Computed values

When 1T-hafnium disulfide (#164) (-4.5% uniaxial strain along [11-20], other dimensions held) is calculated with r²SCAN+D3(BJ), the energy relative to the unstrained cell is 24.39 meV/atom and the uniaxial stress, positive in tension is -8.006 GPa.

When Al6As5Sb (P3m1) (-1.5% biaxial strain in the (0001) plane) is calculated with GFN1-xTB (tight binding), the energy relative to the unstrained cell is 4.117 meV/atom and the mean in-plane stress, positive in tension is -2.024 GPa.